First-principles data

Q: What does PET-MAD (a learned potential, unrelaxed) give for a substitutional sulfur dopant at the a-Ti$_{0.50}$(Si,Ge)0.50-on-Si$_{0.5}$Ge$_{0.5}$ contact (wide sample 3, atomic layer 4, Si site 3, neighbouring atoms: 2 Ge and 2 Si)?
A: The E$_{seg}$ (bulk → site) is -0.563 eV.